Computed values

DFT (PBEsol) run on CdHgCu2S4 (P3m1) finished: density = 5.765 g/cm³, mean distance to the nearest neighbour = 2.327 Å, lattice constant a = 3.822 Å, lattice constant c = 12.94 Å, mean distance from the Cu site to its 4 nearest neighbours = 2.275 Å
DFT (PBEsol) run on AlSbFe2O6 (R3) finished: density = 5.630 g/cm³, mean distance to the nearest neighbour = 1.957 Å, lattice constant a = 5.170 Å, lattice constant c = 13.62 Å, mean distance from the Sb site to its 6 nearest neighbours = 2.222 Å
DFT (PBE) run on IrCu2 (I4/mmm) finished: density = 13.61 g/cm³, mean distance to the nearest neighbour = 2.601 Å, lattice constant a = 2.654 Å, lattice constant c = 11.07 Å, mean distance from the Ir site to its 12 nearest neighbours = 2.658 Å
DFT (PBEsol) run on Ta2Nb5C7 (C2/m), C2/m configuration, 38% heteroatomic pairs finished: density = 9.825 g/cm³, mean distance to the nearest neighbour = 2.215 Å, lattice constant a = 10.43 Å, lattice constant b = 3.140 Å, lattice constant c = 9.441 Å, β of the conventional cell = 95.68 °
PBE+D3(BJ) run on In3GaS4 (Cm) finished: density = 4.509 g/cm³, mean distance to the nearest neighbour = 2.456 Å, lattice constant a = 16.09 Å, lattice constant b = 3.797 Å, lattice constant c = 6.601 Å, β of the conventional cell = 97.91 °
DFT (PBEsol) run on Sr2MgB2Se6 (C2/m) finished: density = 4.411 g/cm³, mean distance to the nearest neighbour = 2.218 Å, lattice constant a = 11.54 Å, lattice constant b = 6.667 Å, lattice constant c = 7.696 Å, β of the conventional cell = 117.9 °
DFT (PBEsol) run on PbMgSSe (R3m) finished: density = 6.210 g/cm³, mean distance to the nearest neighbour = 2.760 Å, lattice constant a = 3.984 Å, lattice constant c = 20.00 Å, mean distance from the Mg site to its 6 nearest neighbours = 2.709 Å
DFT (PBEsol) run on HfVSe4 (Pc) finished: density = 7.156 g/cm³, mean distance to the nearest neighbour = 2.528 Å, lattice constant a = 6.206 Å, lattice constant b = 6.327 Å, lattice constant c = 6.531 Å, β of the conventional cell = 99.26 °
DFT (PBE) run on ScSbSe3 (Immm) finished: density = 5.242 g/cm³, mean distance to the nearest neighbour = 2.743 Å, lattice constant a = 3.931 Å, lattice constant b = 5.727 Å, lattice constant c = 22.72 Å, mean distance from the Sc site to its 6 nearest neighbours = 2.793 Å
rev-vdW-DF2 run on BN (P-6m2) finished: density = 3.490 g/cm³, mean distance to the nearest neighbour = 1.812 Å, lattice constant a = 2.471 Å, lattice constant c = 2.233 Å, shortest distance from B to another atom = 1.812 Å; vs measured: BN (phase not stated): density = 2.2 g/cm³ (vapour-deposited, anisotropic)
r2SCAN meta-GGA run on NaBaLaTeO6 (F-43m) finished: density = 6.352 g/cm³, mean distance to the nearest neighbour = 2.134 Å, lattice constant a = 8.177 Å, mean distance from the Na site to its 6 nearest neighbours = 2.178 Å
DFT (PBEsol) run on MgLuIn3Tl3 (P-4m2) finished: density = 9.740 g/cm³, mean distance to the nearest neighbour = 3.210 Å, lattice constant a = 4.540 Å, lattice constant c = 9.567 Å, mean distance from the Tl site to its 12 nearest neighbours = 3.274 Å
DFT (PBEsol) run on NbV2MoS6 (R3) finished: density = 5.013 g/cm³, mean distance to the nearest neighbour = 2.344 Å, lattice constant a = 5.634 Å, lattice constant c = 17.46 Å, mean distance from the S site to its 4 nearest neighbours = 2.387 Å
DFT (PBE) run on Pb2RuNbO6 (P4/mbm) finished: density = 8.870 g/cm³, mean distance to the nearest neighbour = 2.107 Å, lattice constant a = 5.714 Å, lattice constant c = 8.078 Å
r2SCAN meta-GGA run on Cd2SeTe (P-4m2) finished: density = 5.605 g/cm³, mean distance to the nearest neighbour = 2.717 Å, lattice constant a = 4.496 Å, lattice constant c = 6.322 Å, shortest distance from Cd to another atom = 2.685 Å
DFT (PBE) run on SnSrHf2O6 (Pmm2) finished: density = 7.551 g/cm³, mean distance to the nearest neighbour = 2.145 Å, lattice constant a = 4.119 Å, lattice constant b = 8.305 Å, mean distance from the Sn site to its 12 nearest neighbours = 2.964 Å